First-principles data

SrMg2CO (space group P3m1), -1.6% biaxial strain in the (10-10) plane; SevenNet-0 (machine-learned potential); energy relative to the unstrained cell 2.601 meV/atom; mean in-plane stress, positive in tension -1.696 GPa
CdZnTe2 (space group P-4m2), -1.5% uniaxial strain along [100]; MACE-MPA-0 (machine-learned potential); energy relative to the unstrained cell 1.036 meV/atom; uniaxial stress, positive in tension -0.669 GPa
Au4Pd (space group C2/m), biaxial ε∥ = -3%, (010) plane; EAM (force field); energy relative to the unstrained cell 16.44 meV/atom; mean in-plane stress, positive in tension -5.055 GPa
MoW (space group C2/m), +1% strain applied along the [010] axis; PET-OMAD-S (machine-learned potential); energy relative to the unstrained cell 1.264 meV/atom; uniaxial stress, positive in tension 2.664 GPa
Cu2GaInSe4 (space group I-4), biaxial ε∥ = -2.4%, (001) plane; PBEsol; energy relative to the unstrained cell 6.194 meV/atom; mean in-plane stress, positive in tension -1.860 GPa
orthorhombic SiSr2, biaxial ε∥ = -1.5%, (010) plane; PBE; energy relative to the unstrained cell 2.972 meV/atom; mean in-plane stress, positive in tension -0.795 GPa
MoWO6 (space group P4mm), -3.6% uniaxial strain along [110]; PBE; energy relative to the unstrained cell 23.74 meV/atom; uniaxial stress, positive in tension -13.92 GPa
WMo3Ru12 (space group Pmm2), -1% uniaxial strain along [001]; PBEsol (remark: doubtful); energy relative to the unstrained cell 1.868 meV/atom
Hg2SnSe4 (space group I-4), -2% biaxial strain in the (001) plane; MACE-MPA-0+D3(BJ) (machine-learned potential); energy relative to the unstrained cell 3.321 meV/atom; mean in-plane stress, positive in tension -0.962 GPa
In6SSe5, 2D slab, both in-plane lattice constants changed by +2.4%; revPBE; energy relative to the unstrained cell 6.519 meV/atom; mean in-plane stress, positive in tension 1.340 N/m
Al3AsBi3In (space group Cm), under biaxial strain of +2.4% in the (001) plane, other dimensions fixed; r2SCAN; energy relative to the unstrained cell 11.72 meV/atom; mean in-plane stress, positive in tension 2.393 GPa
C5Si4Sn (space group P3m1), +2% strain applied along the [0001] axis; GFN1-xTB (tight binding); energy relative to the unstrained cell 5.648 meV/atom; uniaxial stress, positive in tension 7.687 GPa
CdMgTe2 (space group I-42d), +2% strain applied along the [001] axis; PBEsol; energy relative to the unstrained cell 0.953 meV/atom; uniaxial stress, positive in tension 0.467 GPa
NiPdSi2 (space group Pmc2_1), -0.8% strain applied along the [100] axis; PET-MAD-S 1.6 (machine-learned potential); energy relative to the unstrained cell 0.213 meV/atom; uniaxial stress, positive in tension -0.641 GPa
InMo3Se3 (space group P6_3/m), +3% strain applied along the [11-20] axis; PET-OMat-S (machine-learned potential); energy relative to the unstrained cell 0.986 meV/atom; uniaxial stress, positive in tension 0.469 GPa
Ge5Si9 (space group R3m), +3% biaxial strain in the (10-10) plane, other dimensions held; PBE; energy relative to the unstrained cell 22.21 meV/atom; mean in-plane stress, positive in tension 5.147 GPa
spinel FeCr2S4 (space group Fd-3m), -1% biaxial strain in the (001) plane; PET-OMat-S (machine-learned potential) (remark: not the ground state); energy relative to the unstrained cell 1.308 meV/atom; mean in-plane stress, positive in tension -1.231 GPa
MgSn5O6 (space group P4mm), -1.5% biaxial strain in the (001) plane; PBE+D3(BJ); energy relative to the unstrained cell 4.490 meV/atom; mean in-plane stress, positive in tension -2.667 GPa
Nb3O8W (space group C2/m), +1.5% strain along the [010] axis, no transverse cell relaxation; PBEsol; energy relative to the unstrained cell 2.853 meV/atom; uniaxial stress, positive in tension 5.596 GPa
ScTe10V, 2D slab, both in-plane lattice constants changed by -0.8%; PET-OMat-S (machine-learned potential); energy relative to the unstrained cell 1.034 meV/atom; mean in-plane stress, positive in tension -0.473 N/m
AlHO2, 2D slab, +2.4% in-plane uniaxial strain perpendicular to the shortest lattice vector, other dimensions fixed; MACE-MPA-0 (machine-learned potential); energy relative to the unstrained cell 3.449 meV/atom; uniaxial stress, positive in tension 3.308 N/m
Pb2SSe (space group R-3m), +3% biaxial strain in the (0001) plane; PBEsol; energy relative to the unstrained cell 11.15 meV/atom; mean in-plane stress, positive in tension 2.176 GPa
O6Si2Sn (space group C2), [001]–[010] shear strain: +5.4%; PBE; energy relative to the unstrained cell 2.532 meV/atom; shear stress 1.099 GPa
As2S3, 2D slab, in-plane uniaxial ε = -1%, ⊥ shortest lattice translation; PBEsol; energy relative to the unstrained cell 0.486 meV/atom; uniaxial stress, positive in tension -0.322 N/m